DFT results

Crystal; Space group; Method; Result
L11 silver antimony ditelluride; -; r2SCAN+rVV10; "absorptive part of the interband relative permittivity at 0.5 eV 0.02; absorptive part of the interband relative permittivity at 0.75 eV 1.3; absorptive part of the interband relative permittivity at 1 eV 14; absorptive part of the interband relative permittivity at 1.25 eV 41; absorptive part of the interband relative permittivity at 1.5 eV 58; absorptive part of the interband relative permittivity at 2 eV 78"
In4 Mn1 S8 Tl1; R3m, rhombohedral; r2SCAN meta-GGA; density of states at the Fermi energy including spin-orbit interaction 0.17 per eV per atom
C10H8ClMnN3O2; P-1, triclinic; r2SCAN+rVV10; highest spin moment in any atom-centred sphere 4.20 μ_B
SrCrTi(PO4)3; R3c; HSE06 hybrid DFT; theoretical minimum direct band gap 3.95 eV
Ca1 F4 Rb1 Tl1; I4mm, tetragonal; r2SCAN meta-GGA; "m_e* (DOS) 3.4 m_e; effective DOS N_c (T = 300 K) 1.6e+20 cm^-3; energy separation to the next conduction band 1.79 eV; valence-band hole effective mass 1.9 m_e; density of states effective mass of holes 6.0 m_e; effective density of states for holes at T = 300 K 3.7e+20 cm^-3"
Zr3Ni8Zn; R3m; r2SCAN meta-GGA; "plasma frequency ω_p 1.96 eV; root-mean-square Fermi velocity 1.77 ×10⁵ m/s; ρ_0 × λ 26.0 ×10⁻¹⁶ Ω m²; smallest intraband plasma frequency 1.71 eV; ħω_p (max) 2.08 eV; best-axis ρλ 24.1 ×10⁻¹⁶ Ω m²"
C8H12N2O2; P21/c, monoclinic; r2SCAN + spin-orbit coupling; "valence-band spin splitting Δ_v 0.00 meV; k-linear spin-splitting coefficient of the valence band 0.00 eV Å; conduction band spin-splitting energy 0.00 meV; conduction-band spin-splitting coefficient α 0.00 eV Å"
KGaH2; Cmcm; r2SCAN shifted to the HSE06 gap; "refractive index n_a at 589 nm 2.01; refractive index n_b at 589 nm 2.08; refractive index for 589 nm light polarised parallel to the c-axis 4.64"